Calculated properties

compound	case	method	remark	result
amorphous form of InGaZnO$_4$	O atom (bonded to 1 In, 1 Ga and 1 Zn; 3.04 Å from the defect) at an O vacancy holding two H (charge 0; as two H on metals; the missing O was bonded to 1 In, 1 Ga and 1 Zn; nearest metals Ga at 1.9 Å, Zn at 2.3 Å, In at 2.5 Å, Ga at 2.8 Å and Ga at 3.1 Å)	r²SCAN	such values missed their lab check; a learned potential made the glass; includes a lasting rearrangement of the glass	quadrupole coupling C_Q of ¹⁷O 5.26 MHz; field-gradient asymmetry η 0.16
a-InGaZnO (In:Ga:Zn = 5:1:3)	Ga atom (bonded to 4 O; 3.57 Å from the defect) at an O vacancy holding one H (charge -1; as H on metal; the missing O was bonded to 2 In, 1 Ga and 1 Zn; nearest metals In at 1.8 Å, In at 1.9 Å, In at 2.7 Å, In at 3.3 Å and Ga at 3.6 Å)	LAK on r2SCAN geometries	such values missed their lab check; a learned potential made the glass; it may ionize in a larger cell; metals trap two of the electrons, and in HSE06 such forms are almost never as stable as charge +1	quadrupole coupling C_Q of ⁷¹Ga 14.0 MHz